Calculated properties

formula	system	method	remark	result
vacant Si site near the boundary between SiO2 and a Si(111) substrate	8.0 Å into the Si from interface 1, at a site bonded to 4 Si	HSE06 hybrid DFT	one site in one model; this method missed its lab check	Fermi energy relative to the Si VBM at which charge states 0 and -2 are equally stable 0.85 eV; depth of the (0/-2) transition level below the Si conduction band edge 0.28 eV; trap energy E_T − E_V for the 0/-2 transition, with respect to the a-SiO2 valence band 4.35 eV; trap depth below the conduction band of amorphous SiO2, 0/-2 transition 3.12 eV
V_O–2H complex near the Si4O5N2/Si(001) interface	d_int = 1.5 Å (in a-Si4O5N2, from interface #1)	TASK	one site in one model; one charge is only metastable; the passivant doesn't stay bonded at the defect; the same calculation in HSE06 missed its lab check	Fermi energy relative to the Si VBM at which charge states +2 and 0 are equally stable -0.92 eV
N vacancy complexed with added chlorine near the interface of a Si2N2O film with its Si(001) substrate	0.2 angstroms inside the silicon from interface 1	HISS	one site in one model; the same calculation in HSE06 missed its lab check	Fermi energy relative to the Si VBM at which charge states +2 and +1 are equally stable 0.43 eV; Fermi energy relative to the Si VBM at which charge states +1 and 0 are equally stable 1.00 eV
O vacancy near an interface of the Al2O3/SiO2/Si(001) stack	1.4 Å into amorphous SiO2 from interface 4, the lower (001) face of Si against SiO2, site bonded to 2 Si	TASK	one site in one model; one charge is only metastable; includes a wider rearrangement of the stack; the same calculation in HSE06 missed its lab check	Fermi energy relative to the Si VBM at which charge states +2 and 0 are equally stable -0.65 eV
interstitial H near the interfaces of the ZrO2/SiO2 stack on Si(001)	2.1 Å into amorphous SiO2 from interface 2, the first SiO2/ZrO2 interface, bonded to 1 O at charge +1 and to 1 Zr at charge -1	HISS	one site in one model; one charge is only metastable; the same calculation in HSE06 missed its lab check	Fermi energy relative to the Si VBM at which charge states +1 and 0 are equally stable 2.81 eV; Fermi energy relative to the Si VBM at which charge states 0 and -1 are equally stable -1.46 eV
B replacing one Si atom near the interface of the HfO2/Si(001) stack after H addition	0.0 Å deep in a-HfO2 from interface 1 (top (001) surface of Si)	r2SCAN meta-GGA	one site in one model; the passivant doesn't stay bonded at the defect; includes a wider rearrangement of the stack; the same calculation in HSE06 missed its lab check	Fermi energy relative to the Si VBM at which charge states +2 and 0 are equally stable 0.28 eV
an O vacancy near the interface of HfO2/SiO2 on Si(001) (model 2)	1.0 Å into the amorphous SiO2 from interface 1, the upper (001) face of Si against SiO2	TASK	one site in one model; one charge is only metastable; the same calculation in HSE06 missed its lab check	Fermi energy relative to the Si VBM at which charge states +2 and +1 are equally stable -0.03 eV; Fermi energy relative to the Si VBM at which charge states +2 and 0 are equally stable -0.94 eV; Fermi energy relative to the Si VBM at which charge states +1 and 0 are equally stable -1.85 eV
vacant Si site near the boundary between Al2O3 and a Si(001) substrate	4.6 Å into the Si from interface 2, the lower (001) face of Si against Al2O3, at a site bonded to 4 Si	HSE06 hybrid DFT	one site in one model; a metastable level; a nearby site is lower; a lower state of another sort isn't counted; not converged with the cell's size; this method missed its lab check	Fermi energy relative to the Si VBM at which charge states 0 and -2 are equally stable 0.82 eV